Computed values

According to r²SCAN ΔSCF, an O atom (neighbours Ga at 1.88 Å (which has 4 O), Ga at 1.94 Å (4 O), Zn at 2.18 Å (4 O), In at 2.31 Å (5 O); 2.68 Å from the defect) at an O vacancy (charge +2; the missing O was bonded to 1 In, 2 Ga and 1 Zn; nearest metals In at 2.2 Å, Zn at 2.4 Å, Ga at 2.5 Å, Ga at 2.8 Å and In at 3.1 Å) in amorphous InGaZnO4 generated with a cooling rate of 3 K/ps (remark: not checked against measurements; a learned potential made the glass; without the cell's charged background, about 0.2 eV higher per unit of positive charge) has an O 1s core-level binding energy shift relative to the O average in the defect-free film of 0.52 eV.
According to r²SCAN ΔSCF on HSE06+D3(BJ) geometries, an O atom (bonded to 1 O at 1.44 Å and 1 Hf at 2.02 Å with an angle of 107°; 0.0 Å from the defect's centre; 2.4 Å into the amorphous HfO2 from the interface) at an O dangling bond (backed by one Hf) (charge +1; 2.4 Å into the amorphous HfO2 from the interface) in a stack of amorphous HfO2/monolayer MoS2 stack (remark: atoms' shifts narrowly missed their lab check; one small model of the interface; atoms move off their sites) has an O 1s XPS peak shift toward higher binding energy from the average position inside the amorphous HfO2 before the defect is introduced of 1.71 eV.
At the r²SCAN ΔSCF on r²SCAN+rVV10 geometries level, an O atom (in O2; bonded to O, and to C of the surface) of reacted O2 (turned into CH3O2 (with CH3 from the slab, on Si)) on α-cristobalite SiO2(101) with 4.9 Si-CH3 per nm² (coverage 0.61 per nm²) (remark: not checked against measurements; other products may be lower; less sure, as electrons probably drifted into a level that the hole pulls down) shows an O 1s chemical shift referenced to the oxygen atom bonded to 2 H in the free H2O molecule of -1.05 eV and a screening term in ΔEB(O 1s) relative to O bound to 2 H in H2O(g) of -2.76 eV.
According to HSE06 ΔSCF on r²SCAN geometries, an O atom (of a hydroxyl; neighbours In at 2.15 Å (which has 6 O), In at 2.16 Å (5 O), In at 2.64 Å (6 O); H at 0.970 Å; 0.97 Å from the defect) at interstitial H (charge +1; as a hydroxyl; nearest metals In at 2.5 Å, In at 2.6 Å, In at 2.9 Å, In at 3.2 Å and Zn at 3.2 Å) in amorphous In-Zn-O with In:Zn = 1:1 (remark: a learned potential made the glass; includes a lasting rearrangement of the glass; without the cell's charged background, about 0.2 eV higher per unit of positive charge) has an O 1s core-level binding energy shift relative to the O average in the defect-free film of 2.20 eV.